## monoclinic arsenic selenide, interstitial magnesium atom (Mg_i), with the pure elements as reservoirs
r2SCAN+rVV10 with HSE06 band edges results
remark: a lower state may be missing; not checked against measurements
formation energy with the Fermi level at midgap: -1.27 eV
most stable charge state with the Fermi level at midgap: 2 e

## amorphous Al2O3 surface with an OH density of 7.2 nm⁻², MoCl5 adsorbed on a full inhibitor layer of CF3C2H4SH (bound by CF3C2H4SH + OH* → C3H4SF3* + H2O; 2.7 per nm²), 1.11 nm² cell
transition-state theory on rev-vdW-DF2//r2SCAN+rVV10 results
remark: not checked against measurements; one patch of a glass that a learned potential made; the slab has a lower form; with estimated vibrations
Arrhenius Ea for molecular desorption at 400 °C: 1.58 eV
decadic logarithm of the molecular desorption rate constant in s⁻¹ at 250 °C: 4.2
decadic logarithm of the molecular desorption rate constant in s⁻¹ at 400 °C: 7.6
decadic logarithm of the molecular desorption rate constant in s⁻¹ at 550 °C: 9.8